Crystal	Symmetry	System	Functional	Remark	Result
reaction Mo(PhMe)2* → Mo(PhMe)* + PhMe* on Mo(110) precovered with 9.1 O per nm²	-	1.75 nm² cell	RPBE//rev-vdW-DF2	the barrier may be too high, as the path starts above the reactants' lowest state; the path may rise further; any barrier to entering the layer is left out; only an estimate, as no saddle converged	transition-state energy relative to the gas-phase reactant 2.63 eV
OH/H-terminated Si(100)-(2×1) (one of each per dimer, all OH on the same side of the dimer row)	-	O atom (in a molecule with no bond to the surface; bonded to C; accepting an H bond from O) of intact adsorbed EtCOOH, coverage 0.85 per nm²	r2SCAN on r2SCAN+rVV10 geometries	the surface is metastable, as it has a lower form; at best metastable, as a reacted form is lower	Bader atomic charge q(O) in the electronic ground state -1.25 e; Q_Bader of O (final state, incl. core-hole charge) -0.71 e; Bader electron gain ΔN of the adsorbate in response to core ionization (overestimates the transferred charge) 0.10
hydroxyl-terminated bixbyite In2O3(111) with 3.4 bridging OH groups per square nanometer	-	O atom (in C2F3O2; bonded to C, and to In of the surface; one of 2 alike) of the adsorbed product of the step OH* + CF3COOH → O2CCF3* + H2O, coverage 0.56 per nm²	r2SCAN+rVV10	the product may have lower forms	d(O–C) 1.24 angstrom; bond length between adsorbate O and surface In 2.23 angstrom; vertical distance above the highest heavy atom of the adsorbate-free surface 0.6 angstrom
cubic NbC (niobium(IV) carbide)	No. 225	titanium interstitial (Ti_i)	RPBE on r2SCAN geometries	not checked against measurements; the ideal crystal is unstable in this method	E_sol(Ti) vs. bulk Ti 7.35 eV
ZnSe (F-43m) with Sb on 6.25% of the Se sites (1.4×10²¹ cm⁻³)	-	periodic array of neutral dopants, at the undoped r2SCAN lattice, no spin-orbit coupling	DFT (r2SCAN)	not checked against measurements	theoretical undoped band-gap energy Eg0 1.850 eV
the aqueous equilibrium [Co(C2H5O7P2)(H2O)3] ⇌ [Co(C2H4O7P2)(H2O)3]⁻ + H⁺	-	ligand, in any protonation state: 1-hydroxyethane-1,1-diphosphonate	ωB97M-V/SMD//B3LYP-D4 with 12 explicit outer waters	this method missed its lab check; the method's mean absolute error on like measurements is 1.6 log units; a ligand is largely a radical, so the oxidation state is only formal	ionisation constant pKa at 25 °C 0.0; standard Gibbs free energy of reaction at 25 °C 0.2 kJ/mol
Sr-doped polar orthorhombic HfO2 (Pca2₁) with Sr on 6.25% of cation sites and charge-compensating vacancies on 3.12% of O sites	-	(001) film at +2% biaxial strain, one quasi-random Hf30Sr2O62 cell	r2SCAN+rVV10	-	mean bond length around Sr 2.465 angstrom
amorphous GaZnO_x (Ga/Zn = 2/1)	-	O atom (of a hydroxyl; neighbours Ga at 1.89 Å (which has 5 O), Zn at 1.95 Å (4 O); H at 0.968 Å; 0.97 Å from the defect) at interstitial H (charge +1; as a hydroxyl; nearest metals Zn at 2.4 Å, Ga at 2.4 Å, Ga at 2.6 Å, Zn at 2.6 Å and Ga at 2.8 Å)	DFT (r2SCAN)	not checked against measurements; a learned potential made the glass; includes a lasting rearrangement of the glass; without the cell's charged background, about 0.2 eV higher per unit of positive charge; with the core hole its sign may differ	initial-state O 1s core-level shift (CLS) from the mean O binding energy in the defect-free film 0.30 eV; ΔEB(O 1s, initial state) with respect to the same site in the defect-free cell 1.01 eV
Al3Hf	I4/mmm	D022 structure	DFT (r2SCAN)	not checked against measurements	bulk ballistic G/A along [001] (T = 300 K) 0.474 ×10¹⁵ S/m²
4H-carborundum	-	iron dopant on a silicon site (Fe_Si), on the hexagonal site of Si, net spin 4 μB at charge 0 and 5 μB at charge -1	HISS + one-dimensional multiphonon theory with HSE06 coupling	from an extrapolated curve; other routes probably dominate; such values missed their lab check badly, and real capture can be far faster	hole-capture cross section of the -1 charge state at 300 K, direct multiphonon process 1.1e-15 cm²
amorphous Ga-Zn oxide (Ga:Zn = 1:1)	-	Ga atom (bonded to 4 O; 3.13 Å from the defect) at an O vacancy holding one H (charge +1; as H on metal; the missing O was bonded to 2 Ga and 1 Zn; nearest metals Ga at 1.8 Å, Zn at 2.0 Å, Ga at 3.1 Å, Ga at 3.5 Å and Zn at 3.6 Å)	DFT (r2SCAN)	such values missed their lab check; a learned potential made the glass; the sign means little, as η is near 1	⁷¹Ga quadrupolar coupling constant C_Q -17.0 MHz; quadrupolar asymmetry 0.95
AlN (aluminium nitride)	No. 186	ordered Be-for-Al substitution (1 per 8 Al sites), wurtzite structure, neutral Al7BeN8 cell of symmetry P3m1, in tension along [0001], other stresses relaxed	RPBE	not checked against measurements; the cell distorts with no load, and only one orientation of that was followed; earlier instabilities weren't tested	engineering tensile strain at peak stress 16.1 %; solute-induced relative change in the host's ideal strength in tension -20.1 %